Calculated properties

We ran GGA-PBEsol on TaNiSi4 [R-3m] and found that its volume is 14.6 Å³/atom.